Computed values

Q: What does r2SCAN + Boltzmann transport give for clean RhAl(110) surface (CsCl-type structure) (slab supercell with a 100 Å² surface area per side) (remark: this method missed its lab check on pure metals)?
A: The drift-momentum loss fraction 1 − p on electron scattering (specular = 0) is 0.102, the excess resistivity × film thickness per surface, thick-film limit, mean over current directions is 2.90 μΩ cm nm, the Δρ·d per surface, thick-film limit, I ∥ [001] is 1.69 μΩ cm nm, the Δρ·d per surface, thick-film limit, I ∥ [1-10] is 4.17 μΩ cm nm, the diffuse scattering fraction 1 - p before relaxation (0 for specular scattering) is 0.098 and the (ρ_film − ρ_0)·t/2 for a thick film with two identical, totally diffuse surfaces is 28.30 μΩ cm nm.

Task: estimate the r2SCAN + Boltzmann transport result for uncoated, contaminant-free fcc Rh(322) with an atomically flat surface (1×1 lateral periodicity) (remark: this method missed its lab check).
Answer: drift-momentum loss fraction 1 − p on electron scattering (specular = 0) 0.817, excess resistivity × film thickness per surface, thick-film limit, mean over current directions 4.46 μΩ cm nm, Δρ·d per surface, thick-film limit, I ∥ [01-1] 3.95 μΩ cm nm, Δρ·d per surface, thick-film limit, I ∥ [4-3-3] 4.97 μΩ cm nm, diffuse scattering fraction 1 - p before relaxation (0 for specular scattering) 0.789 and (ρ_film − ρ_0)·t/2 for a thick film with two identical, totally diffuse surfaces 5.46 μΩ cm nm

Task: estimate the r2SCAN + Boltzmann transport result for Si-terminated C54 TiSi2(010) under a thin melt-quenched TiN layer (layer of 44 atoms per nm², mean of 2 samples, cut with its top layer 0.72 Å above the next (Ti) layer, 163 Å² surface cell, with a the shortest axis and c the longest) (remark: this method missed its lab check on pure metals; a learned potential made the layer; the bare face reconstructs in this cell; so thin a layer can crystallize, which makes the result depend on the cell).
Answer: drift-momentum loss fraction 1 − p on electron scattering (specular = 0) 0.801, excess resistivity × film thickness per surface, thick-film limit, mean over current directions 15.50 μΩ cm nm, Δρ·d per surface, thick-film limit, I ∥ [100] 14.68 μΩ cm nm and Δρ·d per surface, thick-film limit, I ∥ [001] 16.35 μΩ cm nm

Q: What does r2SCAN + Boltzmann transport give for Mo/Si-terminated A15 Mo3Si(100) under a thin melt-quenched TiN layer (layer of 44 atoms per nm², mean of 2 samples, 95 Å² surface cell) (remark: this method missed its lab check on pure metals; a learned potential made the layer; so thin a layer can crystallize, which makes the result depend on the cell)?
A: The drift-momentum loss fraction 1 − p on electron scattering (specular = 0) is 0.751, the excess resistivity × film thickness per surface, thick-film limit, mean over current directions is 14.99 μΩ cm nm, the surface-induced resistivity increment times thickness, Δρ_s·d, per surface (thick film, transport along the lower-resistivity of two orthogonal surface axes) is 14.39 μΩ cm nm and the excess resistivity–thickness product per surface of a thick film for transport along the more resistive of two orthogonal surface directions is 15.60 μΩ cm nm.

Task: estimate the PBEsol+SOC + Boltzmann transport result for pristine Si-terminated (100) surface of MnP-type PtSi ((Si) subsurface layer 0.81 Å below the top layer as cut, p(1×1) cell) (remark: the same calculation in r2SCAN missed its lab check on pure metals).
Answer: drift-momentum loss fraction 1 − p on electron scattering (specular = 0) 0.157, excess resistivity × film thickness per surface, thick-film limit, mean over current directions 4.86 μΩ cm nm, Δρ·d per surface, thick-film limit, I ∥ [010] 7.06 μΩ cm nm, Δρ·d per surface, thick-film limit, I ∥ [001] 2.58 μΩ cm nm, diffuse scattering fraction 1 - p before relaxation (0 for specular scattering) 0.181 and (ρ_film − ρ_0)·t/2 for a thick film with two identical, totally diffuse surfaces 30.91 μΩ cm nm

Task: estimate the PBEsol+SOC + Boltzmann transport result for atomically rough fcc Ir(110) (Ir adatoms on random lattice sites, θ = 0.5 ML) (mean of 2 realizations, slab cross-section 125 Å²) (remark: the same calculation in r2SCAN missed its lab check).
Answer: drift-momentum loss fraction 1 − p on electron scattering (specular = 0) 0.787, excess resistivity × film thickness per surface, thick-film limit, mean over current directions 5.78 μΩ cm nm, Δρ·d per surface, thick-film limit, I ∥ [1-10] 4.68 μΩ cm nm and Δρ·d per surface, thick-film limit, I ∥ [001] 6.88 μΩ cm nm

Task: estimate the PBEsol + Boltzmann transport result for fcc Cu(110) with 8.3 F atoms per nm², deposited at random and annealed (mean of 2 samples, 108 Å² surface cell) (remark: the same calculation in r2SCAN missed its lab check).
Answer: drift-momentum loss fraction 1 − p on electron scattering (specular = 0) 0.359, excess resistivity × film thickness per surface, thick-film limit, mean over current directions 4.70 μΩ cm nm, Δρ·d per surface, thick-film limit, I ∥ [1-10] 4.82 μΩ cm nm and Δρ·d per surface, thick-film limit, I ∥ [001] 4.59 μΩ cm nm

Q: What does PBEsol + Boltzmann transport give for CsCl-type IrAl(110) roughened by a two-layer-high mound of about one monolayer of its own atoms (slab supercell with a 101 Å² surface area per side) (remark: the same calculation in r2SCAN missed its lab check on pure metals; a wider cell would probably scatter more)?
A: The drift-momentum loss fraction 1 − p on electron scattering (specular = 0) is 0.427, the excess resistivity × film thickness per surface, thick-film limit, mean over current directions is 17.44 μΩ cm nm, the Δρ·d per surface, thick-film limit, I ∥ [001] is 12.20 μΩ cm nm and the Δρ·d per surface, thick-film limit, I ∥ [1-10] is 22.50 μΩ cm nm.